Simulation summary

DFT (LDA) predicts that Ge7Sn [P-43m] has a formation energy from the elements of 0.0 eV/atom.

DFT (r2SCAN) gives intermetallic Ta4Zr3W [P4/mmm] a formation energy from the elements of 0.2 eV/atom.

PET-OMat-S (machine-learned potential) predicts that the calcium hafnium nitride CaHfN2 [Pmmn] has a formation energy from the elements of -1.5 eV/atom.

DFT (LDA) gives CNa4SeSr [P-6m2] (remark: doubtful: it includes the strain energy of another functional's geometry) a formation energy from the elements of 0.1 eV/atom.

r2SCAN+D3(BJ) predicts that Mg2Al2Se3Te2 [P-3m1] has a formation energy from the elements of -1.0 eV/atom.

DFT (r2SCAN) predicts that the silver bismuth gallium selenide Ag2BiGaSe4 [C2/m] has a formation energy from the elements of -0.3 eV/atom.

DFT (PBEsol) gives BaAsBS4 [C2/m] a formation energy from the elements of -0.9 eV/atom.

PET-OMat-S (machine-learned potential) gives intermetallic Ti2Mn3Al [Cmmm] a formation energy from the elements of -0.3 eV/atom.

r2SCAN+rVV10 predicts that the calcium osmium cobalt carbide CaOsCoC2 [I-4m2] (remark: doubtful: it includes the strain energy of another functional's geometry) has a formation energy from the elements of 0.1 eV/atom.

BLYP predicts that Hg6SSe6Sn2Te [Imm2] (remark: doubtful: it includes the strain energy of another functional's geometry) has a formation energy from the elements of -0.1 eV/atom.

DFT (LDA) predicts that S5Sn4Te3 [P3m1] (remark: doubtful: it includes the strain energy of another functional's geometry) has a formation energy from the elements of -0.3 eV/atom.

DFT (r2SCAN) predicts that the yttrium indium gallium phosphide Y2InGa2P5 [I4mm] has a formation energy from the elements of -0.7 eV/atom.

DFT (r2SCAN) gives YTlSeTe [P-6m2] a formation energy from the elements of -1.4 eV/atom.

DFT (r2SCAN) predicts that FeAu7 [I4/mmm] (remark: doubtful: it includes the strain energy of another functional's geometry) has a formation energy from the elements of 0.1 eV/atom.

DFT (PBEsol) predicts that intermetallic Ni4Cu3 [I4/mmm] has a formation energy from the elements of 0.1 eV/atom.

DFT (PBEsol) predicts that La3GeS2 [C2/c] has a formation energy from the elements of -1.8 eV/atom.

rev-vdW-DF2 gives the hafnium zirconium vanadium sulfide HfZrVS6 [P3m1] a formation energy from the elements of -1.4 eV/atom.

TM gives La2ZnPtO6 [R-3] a formation energy from the elements of -2.3 eV/atom.

DFT (r2SCAN) gives CrRu5Si4 [P4/mmm] (remark: not the ground state) a formation energy from the elements of -0.5 eV/atom.

AM05 gives the potassium aluminum telluride KAlTe2 [P42/m] (remark: doubtful: it includes the strain energy of another functional's geometry) a formation energy from the elements of -0.7 eV/atom.

DFT (PBEsol) predicts that the copper indium tin antimonide Cu4InSn2Sb [Pmm2] has a formation energy from the elements of 0.0 eV/atom.

GAM predicts that the magnesium lead tin telluride MgPb3SnTe5 [R3m] (R3m order with 7% unlike pairs) (remark: doubtful: it includes the strain energy of another functional's geometry) has a formation energy from the elements of -0.2 eV/atom.

DFT (PBEsol) gives intermetallic NbWAl10 [P312] a formation energy from the elements of -0.2 eV/atom.

RPA@r2SCAN gives intermetallic Hf3Mn2Ag [P4/mmm] (remark: doubtful: it includes the strain energy of another functional's geometry) a formation energy from the elements of -0.1 eV/atom.

DFT (PBEsol) predicts that CGe6Si [P3m1] has a formation energy from the elements of 0.3 eV/atom.

WC gives Sr2BiI [P4/mmm] a formation energy from the elements of -1.4 eV/atom.

r2SCAN+rVV10 predicts that Na2RuBr6 [R-3] has a formation energy from the elements of -1.2 eV/atom.

SCAN gives andalusite (Al2O5Si) (remark: doubtful: it includes the strain energy of another functional's geometry) a formation energy from the elements of -3.3 eV/atom. As measured, it has a formation enthalpy of -2590.3 kJ/mol (andalusite, 298 K).

DFT (r2SCAN) predicts that AlLiS4Si [I-4] has a formation energy from the elements of -1.2 eV/atom.

optB88-vdW predicts that Na3PSe4 [Pmn21] (remark: doubtful: it includes the strain energy of another functional's geometry) has a formation energy from the elements of -0.7 eV/atom.

MACE-MPA-0 (machine-learned potential) predicts that intermetallic TiMo3 [Immm] has a formation energy from the elements of -0.1 eV/atom.

revTPSS gives AgB2F8Ni [P-3m1] (remark: doubtful: it includes the strain energy of another functional's geometry) a formation energy from the elements of -2.0 eV/atom.